Computed values

Within HSE, Zn substituting for Nb in rhombohedral KNbO3 (R3m) (1 in 7) is found to have a theoretical largest eigenvalue gap in the neighborhood of the Fermi level of 3.096 eV, a theoretical gap between the highest occupied and lowest unoccupied levels of 0.393 eV, a total magnetization of the cell of 3 Bohr magnetons and a maximum local spin moment of 0.430 Bohr magnetons.
Rb3KZn2Sn2 (Pm) was studied in HSE, where its ρ equals 3.494 g cm⁻³, its avg. NN distance rNN equals 3.214 Å, its length of lattice vector a equals 6.947 Å, its cell length b equals 6.636 Å, its cell parameter along the c axis equals 7.163 Å and its β (conventional cell) equals 107.2 degrees.
F incorporated on the N sublattice in rock salt chromium nitride (1/16 substitution) was studied in GGA-PBEsol (remark: not the ground state), where its substitutional energy equals -2.21 eV.
Within r2SCAN+D3(BJ)-ATM, a (10-10)-oriented surface of Hf3Ir3GaGe2 (P-62m) (22.5-Å-thick slab) is found to have an electronic density of states near the Fermi level (within about 0.2 eV) of 0.408 states/eV per atom.
A neutral B interstitial in Pt2NiCu9 (Cmmm) (24-atom cell) was studied in GGA-PBEsol, where its electronic density of states near the Fermi level (within about 0.4 eV) equals 0.355 states/eV per atom.
Within GGA-PBEsol, a (11-20)-oriented surface of ZrAgAl (P-6m2) (9.0-Å-thick slab) is found to have an E_vac − EF of 4.34 eV.
SrInGaO4 (Imma) was studied in HSE, where its arithmetic mean of the Voigt and Reuss shear moduli equals 34.80 GPa, its Hill Young's modulus EH equals 96.40 GPa, its energy relative to the composition-weighted average of SrIn2O4 and SrGa2O4 in their Fd-3m forms equals 9.487 meV per atom, its ν (Hill average) equals 0.385, its polycrystalline P-wave velocity equals 5.656 km/s and its aggregate shear-wave velocity VS equals 2.447 km/s.
Within r²SCAN, Mo incorporated on the Mn sublattice in Heusler Co2MnGa (Fm-3m) (1/8 substitution) is found to have a substitutional energy of 0.09 eV.
The (0001) surface of RhCo3 (P63/mmc) (4.1 Å film) was studied in HSE (remark: doubtful: it includes the strain energy of another functional's geometry), where its surface energy equals 1.39 J/m².
KBaMo6Te6 (P-6) was studied in optB88-vdW, where its theoretical band gap Eg equals 0.00 eV.
A (11-20)-oriented surface of InGa3BP5 (R3m) (5.7-Å-thick slab) was studied in GGA-PBEsol (remark: doubtful: the cells may differ in a second way, such as a distortion that only some of them made, so their differences needn't come from the stated change), where its E_vac − E_VBM equals 5.04 eV.
A (110)-oriented surface of CsBeCl3 (C2/m) (7.0-Å-thick slab) was studied in HSE, where its surface energy equals 0.10 J/m².
A (110)-oriented surface of pyrite-type rhodium dioxide (6.8-Å-thick slab) was studied in HSE, where its E_vac − EF equals 6.07 eV.
Ir7Rh2 (P-31m) was studied in DFT-LDA, where its theoretical band gap Eg equals 0.00 eV.
Within r²SCAN, a (100)-oriented surface of AgZnPS4 (I-4) (11.3-Å-thick slab) is found to have a surface energy of 0.30 J/m².
Within r²SCAN, a (001)-oriented surface of NbIrB3 (Cmcm) (7.9-Å-thick slab) is found to have a theoretical band gap Eg of 0.00 eV.